DFT results

PBE run on Ag3Pd/Ag(111) at −2% strain, 25 °C, 100 Pa (remark: counted from water less hydrogen) finished: ΔE(O*) = 2.03 eV
RPBE run on Pt-covered Ir(111) held at 300 °C under 10000 Pa (remark: counted from water less hydrogen) finished: ΔE(O*) = 2.00 eV